| Formula | Case | Method | Remark | (+1/0) charge transition level above the VBM of 4H-SiC [eV] |
|---|---|---|---|---|
| interstitial C atom close to the interface between SiO2 and 4H-SiC(11-20) | interface 1, 2.2 Å inside the a-SiO2, the +2 charge state binding to 1 O and 1 Si, the -2 state to 1 O and 2 Si | r²SCAN | one site in one model; includes a wider rearrangement of the stack; the same calculation in HSE06 missed its lab check | 0.03 |